Relaxed structures from a DFT study of the aqueous cleavage of the Si-N bond of Si(OPO(OH)2)(OH)2-NHSiH3 (a cluster model of nitride in phosphoric acid) by HF with H3PO4; 3 further explicit waters, its parts already together

They can include metastable forms and fragments. Learned potentials proposed many of the starting structures.

The reactants' complex (1 F, 18 H, 1 N, 13 O, 2 P and 2 Si atoms, singlet), relaxed in B3LYP-D4 in a continuum of water:
37
pbc="F F F"
O 0.185 -1.143 2.134
P -0.224 0.307 2.158
O 0.843 1.338 2.34
O -1.341 0.418 3.287
O -1.027 0.64 0.819
Si -1.342 0.377 -0.758
O -0.293 -0.589 -1.49
O -2.868 -0.052 -1.014
N -1.17 2.053 -1.408
Si -1.848 3.452 -0.427
F -3.278 -2.411 0.025
O 3.98 1.81 -1.371
P 2.523 1.472 -0.802
O 2.208 -0.001 -1.04
O 1.49 2.403 -1.372
O 2.816 1.737 0.723
O 2.113 -1.888 0.629
O 0.788 -3.733 -0.708
O -1.263 -3.12 1.029
H 2.031 1.571 1.346
H -1.643 1.323 3.476
H 0.689 -0.404 -1.381
H -3.146 -0.943 -0.667
H 0.639 -3.485 -1.635
H -0.889 3.672 0.667
H -3.178 3.034 0.052
H -1.917 4.59 -1.363
H -0.611 -3.418 0.349
H 4.053 1.732 -2.337
H -0.108 2.216 -1.48
H -1.518 2.098 -2.377
H 2.242 -1.095 -0.028
H 1.381 -1.585 1.281
H 1.695 -2.631 0.092
H 1.136 -4.64 -0.732
H -0.807 -2.368 1.498
H -2.339 -2.736 0.485

The products' complex (1 F, 18 H, 1 N, 13 O, 2 P and 2 Si atoms, singlet), relaxed in B3LYP-D4 in a continuum of water:
37
pbc="F F F"
O -1.761 0.129 0.64
P -1.251 -0.51 -0.627
O -0.84 0.456 -1.718
O -2.325 -1.537 -1.129
O 0.018 -1.409 -0.249
Si 1.596 -1.541 -0.699
O 2.429 -0.207 -0.366
O 1.779 -2 -2.232
N -0.25 -0.145 2.942
Si -0.095 -1.866 3.526
F 2.138 -2.768 0.183
O -0.725 4.846 -0.129
P -0.314 3.366 0.264
O -1.653 2.698 0.732
O 0.769 3.347 1.284
O 0.087 2.749 -1.112
O 0.117 -0.78 -3.927
O 2.043 1.086 1.9
O -1.756 -2.712 -3.367
H -0.291 1.823 -1.359
H -2.105 -2.022 -1.999
H 2.309 0.279 0.501
H 0.67 0.283 2.67
H -0.855 -0.069 2.082
H 0.697 -2.572 2.507
H 0.592 -1.794 4.829
H -1.471 -2.382 3.641
H 1.253 -1.55 -2.948
H -0.651 5.491 0.596
H -1.694 1.677 0.723
H -1.302 -3.556 -3.219
H -0.262 -0.151 -3.263
H 0.374 -0.26 -4.703
H -0.667 0.474 3.649
H 2.832 1.269 2.433
H -1.071 -2.11 -3.742
H 1.632 1.969 1.688

An intermediate (1 F, 18 H, 1 N, 13 O, 2 P and 2 Si atoms, singlet), relaxed in B3LYP-D4 in a continuum of water:
37
pbc="F F F"
O -2.312 -1.457 -0.797
P -1.626 -0.346 -1.536
O -1.816 1.057 -1.005
O -2.157 -0.453 -3.038
O -0.078 -0.635 -1.657
Si 1.406 -0.141 -1.053
O 2.638 0.047 -2.142
O 1.505 0.297 0.544
N 0.951 1.738 -1.429
Si 1.056 2.318 -3.136
F 1.845 -1.764 -0.727
O 0.053 1.915 1.902
P -1.244 1.238 2.456
O -1.035 -0.175 2.895
O -1.671 2.088 3.715
O -2.389 1.433 1.419
O 1.567 -1.275 2.694
O -1.594 -2.256 1.459
O 0.686 -3.426 1.068
H -2.154 1.272 0.419
H 1.115 -2.971 0.311
H 3.18 -0.739 -2.303
H 0.649 1.313 1.332
H -0.016 1.872 -1.085
H 0.2 3.521 -3.235
H 2.46 2.66 -3.425
H 0.535 1.249 -4.009
H 1.54 2.33 -0.831
H -1.825 0.233 -3.642
H -1.899 -1.911 0.519
H -1.88 3.024 3.547
H 0.687 -0.91 2.931
H 1.651 -0.398 1.246
H -1.391 -1.438 2.026
H -0.72 -2.757 1.317
H 1.374 -2.178 2.377
H 0.709 -4.376 0.875

The reactants' complex (1 F, 18 H, 1 N, 13 O, 2 P and 2 Si atoms, singlet), relaxed in B3LYP-D4 in a continuum of water:
37
pbc="F F F"
O -1.362 -0.442 0.727
P -1.789 0.674 -0.217
O -2.589 1.769 0.416
O -2.547 0.12 -1.473
O -0.436 1.283 -0.835
Si 1.176 1.203 -0.581
O 2.007 1.401 -1.928
O 1.719 2.175 0.57
N 1.419 -0.5 0.043
Si 2.858 -0.819 1.138
F 0.538 -2.685 -1.635
O 0.521 2.411 2.875
P -0.707 1.755 3.396
O -0.754 0.202 3.17
O -0.757 1.946 4.96
O -2.047 2.363 2.859
O 0.923 0.646 -4.167
O -0.989 -1.094 -3.194
O -1.114 -2.975 0.035
H -2.282 2.153 1.882
H -1.322 -2.037 0.317
H 1.626 1.1 -2.817
H 1.246 2.266 1.453
H 0.538 -0.728 0.553
H 2.968 -2.287 1.226
H 4.02 -0.202 0.474
H 2.526 -0.192 2.427
H 1.406 -1.179 -0.744
H -1.976 -0.384 -2.142
H -0.996 -0.095 2.228
H -1.526 1.554 5.411
H 0.218 0.004 -3.909
H 1.526 0.148 -4.741
H -0.424 -1.734 -2.702
H -1.467 -1.617 -3.856
H -0.218 -2.862 -0.884
H -1.933 -3.341 -0.336

An intermediate (1 F, 18 H, 1 N, 13 O, 2 P and 2 Si atoms, singlet), relaxed in B3LYP-D4 in a continuum of water:
37
pbc="F F F"
O -2.199 -1.34 0.399
P -1.866 -0.242 -0.683
O -2.166 1.104 -0.131
O -2.72 -0.516 -1.959
O -0.388 -0.455 -1.118
Si 1.214 -0.619 -0.61
O 2.37 -0.848 -1.773
O 1.517 -0.383 0.992
N 1.444 1.314 -1.032
Si 3.105 2.024 -0.923
F 1.026 -2.295 -0.36
O 1.505 2.082 2.039
P 0.124 2.613 2.195
O -0.812 1.751 3.098
O 0.197 4.038 2.872
O -0.592 2.84 0.817
O -2.478 -2.918 -2.836
O -0.628 -0.764 2.729
O -1.314 -3.648 -0.433
H -1.238 2.117 0.476
H -0.369 -3.388 -0.4
H 2.614 -1.772 -1.936
H 1.616 0.533 1.358
H 1.106 1.419 -1.996
H 3.865 1.286 0.101
H 3.719 1.882 -2.258
H 2.963 3.449 -0.561
H 0.787 1.876 -0.475
H -2.625 -1.455 -2.364
H -0.763 0.723 2.959
H -0.649 4.516 2.947
H -2.03 -3.344 -2.069
H -1.86 -3.004 -3.579
H 0.194 -0.801 2.187
H -1.326 -1.024 2.095
H -1.944 -2.287 0.145
H -1.4 -4.465 0.083

An intermediate (1 F, 18 H, 1 N, 13 O, 2 P and 2 Si atoms, singlet), relaxed in B3LYP-D4 in a continuum of water:
37
pbc="F F F"
O 0.124 -1.995 -3.02
P 0.951 -1.303 -1.894
O 1.057 0.194 -2.29
O 2.259 -2.016 -1.737
O 0.158 -1.378 -0.55
Si -1.064 -0.644 0.341
O -1.388 0.953 0.063
O -1.75 -1.554 1.534
N 0.314 -0.195 1.683
Si -0.242 0.235 3.354
F 3.394 -2.25 0.378
O -4.481 -0.957 -2.138
P -2.945 -0.577 -2.123
O -2.248 -1.053 -3.355
O -2.997 0.988 -1.977
O -2.327 -1.126 -0.821
O 3.635 0.392 1.131
O 0.171 3.062 0.666
O 2.2 1.771 -0.726
H 1.544 0.849 -1.614
H 2.906 -2.163 -0.508
H -0.817 1.705 0.363
H -2.578 -1.999 1.298
H 0.93 -1.016 1.743
H 0.813 1.082 3.952
H -0.399 -1.02 4.109
H -1.504 0.989 3.231
H 3.553 -0.567 0.947
H -4.687 -1.817 -2.545
H -0.81 -1.623 -3.195
H -2.416 1.261 -1.203
H 2.722 1.275 -0.043
H 3.281 0.508 2.026
H 0.37 3.306 1.585
H -0.173 3.872 0.256
H 1.518 2.275 -0.225
H 0.927 0.537 1.303

An intermediate (1 F, 18 H, 1 N, 13 O, 2 P and 2 Si atoms, singlet), relaxed in B3LYP-D4 in a continuum of water:
37
pbc="F F F"
O -2.643 0.526 -2.56
P -1.685 -0.52 -1.945
O -1.303 -1.43 -3.143
O -2.482 -1.327 -0.877
O -0.419 0.06 -1.338
Si 0.118 1.221 -0.036
O 1.731 1.2 -0.688
O -1.466 1.284 0.684
N 0.76 2.444 1.377
Si 1.504 1.744 2.864
F -0.297 2.56 -0.978
O 1.072 -2.102 2.494
P 0.401 -1.66 1.123
O -1.022 -2.113 1.036
O 0.598 -0.141 1.027
O 1.292 -2.376 0.057
O -3.464 2.157 -0.815
O 3.174 -0.971 -0.798
O 0.33 -3.261 -2.431
H -0.651 -2.192 -2.895
H -1.92 -1.672 -0.083
H 2.134 -1.835 -0.274
H -1.687 0.544 1.265
H 1.429 3.086 0.936
H 1.908 2.897 3.705
H 2.697 0.971 2.482
H 0.486 0.951 3.575
H 2.686 -0.088 -0.77
H 0.634 -1.76 3.294
H -2.771 1.902 -0.136
H -0.037 3.034 1.643
H 1.832 1.784 -1.453
H -3.047 1.216 -1.884
H -4.317 1.889 -0.438
H 3.905 -0.891 -0.165
H 0.629 -3.011 -1.527
H -0.109 -4.12 -2.328

An intermediate (1 F, 18 H, 1 N, 13 O, 2 P and 2 Si atoms, singlet), relaxed in B3LYP-D4 in a continuum of water:
37
pbc="F F F"
O -2.545 0.575 -2.606
P -1.663 -0.525 -1.925
O -1.166 -1.349 -3.161
O -2.43 -1.354 -0.931
O -0.404 0.106 -1.291
Si 0.033 1.185 0.035
O 1.779 1.196 -0.661
O -1.526 1.296 0.741
N 0.777 2.366 1.409
Si 1.658 1.656 2.821
F -0.236 2.552 -0.897
O 0.844 -2.1 2.598
P 0.35 -1.696 1.149
O -1.181 -2.001 1.156
O 0.564 -0.169 1.038
O 1.134 -2.492 0.159
O -3.531 2.162 -0.821
O 3.015 -0.993 -1.043
O 0.401 -3.242 -2.367
H -0.556 -2.126 -2.894
H -1.715 -1.758 0.297
H 2.412 -1.642 -0.597
H -1.782 0.569 1.324
H 1.39 3.044 0.94
H 2.132 2.81 3.62
H 2.808 0.883 2.325
H 0.705 0.86 3.614
H 2.29 0.311 -0.809
H 0.404 -1.64 3.335
H -2.86 1.911 -0.13
H -0.011 2.929 1.752
H 1.877 1.733 -1.465
H -3.005 1.21 -1.95
H -4.386 1.857 -0.479
H 3.845 -1.021 -0.544
H 0.634 -3.005 -1.434
H -0.053 -4.096 -2.309
